Simulation summary

Na4BaTe2 in Pm, monoclinic, wavelength: 1550, thickness: 10 | r²SCAN+rVV10 | minimum ħω_p over polarizations: 0.05 eV | intermediate principal plasma energy normalized to the largest: 0.82 | spectral width of the transparent region above the lowest plasmon frequency: 1.24 eV | reflectance (1550 nm): 69 % | LSPR quality factor −ε′/ε″ (λ = 1550 nm): 0.92 | color coordinate L*: 51
MgHgIn in P4mm, tetragonal, wavelength: 250, thickness: 10 | PBEsol | minimum ħω_p over polarizations: 7.40 eV | reflectance (250 nm): 84 % | LSPR quality factor −ε′/ε″ (λ = 250 nm): 4.18 | color coordinate L*: 95 | a* (CIE 1976 L*a*b*): 0.00 | colour coordinate b*: 0.00